At the LC-ωPBE-D3(BJ)/SMD//B3LYP-D4 with no outer waters level, the aqueous conversion of [Ti(H3SiO4)2(OH)3(H2O)]⁻ (octahedral, singlet, ligand bound by 2 O, protonated at O ×6) to [TiO(H3SiO4)2(OH)]⁻ (tetrahedral, singlet, ligand bound by 2 O, protonated at O ×6) (balanced by liquid water; ligand, in any protonation state: silicate) (remark: not checked against measurements) shows a ΔG°(25 °C) of -31.6 kJ/mol.